Computed values

crystal & symmetry & theory & remark & formation energy per atom [eV/atom] & lab value \\
\hline
MoNb$_{2}$Si$_{6}$ & No. 21 & r²SCAN & - & -0.49 & - \\
ScAgS$_{2}$ & No. 115 & PBEsol & - & -1.12 & - \\
Mo$_{2}$Ta & No. 123 & PET-OMat-S (machine-learned potential) & - & -0.14 & - \\
ZrTiSSe$_{3}$ & No. 156 & r²SCAN+D3(BJ) & - & -1.31 & - \\
InAg$_{2}$Au$_{3}$ & No. 187 & rev-vdW-DF2 & - & 0.03 & - \\
Sc$_{2}$NS & No. 160 & PBEsol & - & -1.98 & - \\
AgPt$_{2}$Sc & No. 139 & vdW-DF-cx & - & -0.82 & - \\
ZrY$_{2}$P$_{3}$ & No. 139 & HSE06 & - & -1.72 & - \\
Ca$_{3}$SrS$_{4}$ & No. 123 & LDA & doubtful: it includes the strain energy of another functional's geometry & -2.30 & - \\
half-Heusler BiPtEr & - & PET-OMat-S (machine-learned potential) & - & -1.00 & - \\
In$_{2}$NaRbBr$_{4}$ & No. 10 & r²SCAN+SOC & - & -1.36 & - \\
InKO$_{2}$ & No. 194 & PBEsol & - & -1.64 & - \\
Ru$_{2}$SiGe$_{3}$ & No. 156 & PET-OMat-S (machine-learned potential) & - & 0.16 & - \\
Al$_{3}$Ni$_{2}$ & No. 139 & rSCAN & doubtful: it includes the strain energy of another functional's geometry & -0.53 & Al3Ni2 (P-3m1): formation enthalpy -282.42 kJ/mol (298 K) \\
Ga$_{7}$N$_{3}$Sb$_{4}$ & No. 146 & PET-OMat-S (machine-learned potential) & - & 0.01 & - \\
ZnCdCaO$_{3}$ & No. 11 & LDA & doubtful: it includes the strain energy of another functional's geometry & -2.08 & - \\